Calculated properties

NiAlPb (space group No. 216)
functional: r2SCAN meta-GGA
DOS within ~0.4 eV of EF: 0.352 states/eV per atom

TiMo3 (space group No. 65)
functional: WC
remark: doubtful: it includes the strain energy of another functional's geometry
formation energy per atom: -0.1 eV/atom